Computed values

scalar-relativistic r2SCAN gives an isolated pair of neutral Ni and As atoms (lowest electronic state found, classical scattering by the repulsive part of the potential, Ni striking As at rest, by laboratory energy) (remark: not checked against measurements) a nuclear stopping cross section at 178 eV of 312 eV Å², a nuclear stopping cross section at 535 eV of 604 eV Å², a nuclear stopping cross section at 1783 eV of 1100 eV Å² and a nuclear stopping cross section at 5350 eV of 1660 eV Å².
scalar-relativistic r2SCAN predicts that an isolated pair of neutral Nb and Hf atoms (lowest electronic state found, classical scattering by the repulsive part of the potential, Nb striking Hf at rest, by laboratory energy) (remark: not checked against measurements) has a nuclear stopping cross section at 152 eV of 324 eV Å², a nuclear stopping cross section at 456 eV of 650 eV Å², a nuclear stopping cross section at 1521 eV of 1270 eV Å² and a nuclear stopping cross section at 4562 eV of 2130 eV Å².
scalar-relativistic r2SCAN predicts that an isolated system of one neutral neon atom and one neutral xenon atom (classical trajectories on the repulsive branch of the lowest potential curve found, Xe impinging on stationary Ne, laboratory impact energy) (remark: this method missed its lab check on noble gases' repulsion below 80 eV) has a nuclear stopping cross section at 751 eV of 627 eV Å², a nuclear stopping cross section at 2252 eV of 1120 eV Å², a nuclear stopping cross section at 7506 eV of 1840 eV Å² and a nuclear stopping cross section at 22519 eV of 2570 eV Å².
scalar-relativistic r2SCAN gives an isolated system of one neutral sulfur atom and one neutral lanthanum atom (classical trajectories on the repulsive branch of the lowest potential curve found, S impinging on stationary La, laboratory impact energy) (remark: not checked against measurements) a nuclear stopping cross section at 123 eV of 173 eV Å², a nuclear stopping cross section at 369 eV of 311 eV Å², a nuclear stopping cross section at 1231 eV of 508 eV Å² and a nuclear stopping cross section at 3692 eV of 738 eV Å².
scalar-relativistic r2SCAN predicts that an isolated pair of neutral N and Ru atoms (lowest electronic state found, classical scattering by the repulsive part of the potential, Ru striking N at rest, by laboratory energy) (remark: not checked against measurements) has a nuclear stopping cross section at 822 eV of 412 eV Å², a nuclear stopping cross section at 2465 eV of 785 eV Å², a nuclear stopping cross section at 8216 eV of 1320 eV Å² and a nuclear stopping cross section at 24647 eV of 1770 eV Å².
scalar-relativistic r2SCAN predicts that an isolated pair of neutral Cu and Ag atoms (lowest electronic state found, classical scattering by the repulsive part of the potential, Ag striking Cu at rest, by laboratory energy) (remark: not checked against measurements) has a nuclear stopping cross section at 270 eV of 533 eV Å², a nuclear stopping cross section at 809 eV of 1010 eV Å², a nuclear stopping cross section at 2697 eV of 1820 eV Å² and a nuclear stopping cross section at 8092 eV of 2970 eV Å².
scalar-relativistic r2SCAN gives an isolated system of one neutral hafnium atom and one neutral iridium atom (classical trajectories on the repulsive branch of the lowest potential curve found, Ir impinging on stationary Hf, laboratory impact energy) (remark: not checked against measurements) a nuclear stopping cross section at 208 eV of 519 eV Å², a nuclear stopping cross section at 623 eV of 1080 eV Å², a nuclear stopping cross section at 2077 eV of 2210 eV Å² and a nuclear stopping cross section at 6231 eV of 3950 eV Å².
scalar-relativistic r2SCAN gives an isolated system of one neutral technetium atom and one neutral barium atom (classical trajectories on the repulsive branch of the lowest potential curve found, Ba impinging on stationary Tc, laboratory impact energy) (remark: not checked against measurements) a nuclear stopping cross section at 240 eV of 619 eV Å², a nuclear stopping cross section at 721 eV of 1220 eV Å², a nuclear stopping cross section at 2403 eV of 2300 eV Å² and a nuclear stopping cross section at 7208 eV of 3740 eV Å².
scalar-relativistic r2SCAN gives an isolated system of one neutral oxygen atom and one neutral cobalt atom (classical trajectories on the repulsive branch of the lowest potential curve found, Co impinging on stationary O, laboratory impact energy) (remark: not checked against measurements) a nuclear stopping cross section at 468 eV of 310 eV Å², a nuclear stopping cross section at 1405 eV of 546 eV Å², a nuclear stopping cross section at 4684 eV of 926 eV Å² and a nuclear stopping cross section at 14051 eV of 1220 eV Å².
scalar-relativistic r2SCAN gives an isolated system of one neutral selenium atom and one neutral rhodium atom (classical trajectories on the repulsive branch of the lowest potential curve found, Rh impinging on stationary Se, laboratory impact energy) (remark: not checked against measurements) a nuclear stopping cross section at 230 eV of 499 eV Å², a nuclear stopping cross section at 691 eV of 983 eV Å², a nuclear stopping cross section at 2303 eV of 1800 eV Å² and a nuclear stopping cross section at 6909 eV of 2840 eV Å².
scalar-relativistic r2SCAN gives an isolated system of one neutral gallium atom and one neutral tellurium atom (classical trajectories on the repulsive branch of the lowest potential curve found, Ga impinging on stationary Te, laboratory impact energy) (remark: not checked against measurements) a nuclear stopping cross section at 155 eV of 321 eV Å², a nuclear stopping cross section at 464 eV of 618 eV Å², a nuclear stopping cross section at 1546 eV of 1160 eV Å² and a nuclear stopping cross section at 4639 eV of 1820 eV Å².
scalar-relativistic r2SCAN predicts that an isolated system of one neutral germanium atom and one neutral niobium atom (classical trajectories on the repulsive branch of the lowest potential curve found, Nb impinging on stationary Ge, laboratory impact energy) (remark: not checked against measurements) has a nuclear stopping cross section at 228 eV of 490 eV Å², a nuclear stopping cross section at 684 eV of 910 eV Å², a nuclear stopping cross section at 2279 eV of 1630 eV Å² and a nuclear stopping cross section at 6838 eV of 2640 eV Å².